Computed values

We ran GGA-PBEsol on Pb₈Te₇I₂ (Cm) and found that its volume is 35.5 Å³ per atom.

We ran r2SCAN+rVV10 on NaCaAs (P-62m) and found that its volume is 23.9 Å³ per atom.

When ZrTiO₄ (I4₁/amd) is calculated with HSE, the energy of formation is -3.31 eV per atom. Experiment gives ZrTiO4 (Pbcn) a formation enthalpy of -2024.1 kJ/mol, or -3.4964 eV/atom (298 K).

We ran GGA-PBE on Zr₃Ni₄Sb₄ (I-42m) and found that its net moment is 0.00 μB per atom.

We ran r2SCAN+U on AgFe₂OF₅ (Imma) and found that its net moment is 0.00 μB per atom.

We ran HSE on ZnBrCl (Pmm2) and found that its calculated least direct gap is 4.41 eV.

When Cs2NaLaSb2 (P-4m2) is calculated with r²SCAN, the volume is 43.6 Å³ per atom.

We ran r2SCAN+rVV10 on LuCuCl₄ (I4₁/a) and found that its density is 5.02 g/cm³, its energy above competing phases is 48 meV/atom and its cohesive energy is 4.24 eV/atom.

We ran r²SCAN on Li3SbS4 (Pmn21) and found that its shear modulus is 13.8 GPa and its Young's modulus is 36 GPa.

We ran r²SCAN on BaHgSnTe₄ (I-4) and found that its calculated band gap is 0.59 eV.

When NaCrO₂ (P6₃mc) is calculated with GGA-PBE, the net moment is 0.00 μB per atom.

We ran r2SCAN+rVV10 on Zn₈(ClO₄)(NO₃)₁₅ (R3) and found that its shear modulus is 11 GPa and its Young's modulus is 28 GPa.

We ran HSE on HP-clinoenstatite MgSiO₃ and found that its energy of formation is -2.92 eV per atom. Experiment gives MgSiO3 (Pbca) a formation enthalpy of -1546 kJ/mol (298 K).

When GdMnB₄ (Cmmm) is calculated with r²SCAN, the net moment is 0.85 μB per atom.

We ran HSEsol on NaCuSnSe₂ (P4/nmm) and found that its calculated band gap is 0.54 eV.

When Na₂CrCl₄ (P2₁/c) is calculated with GGA-PBE, the net moment is 0.00 μB per atom.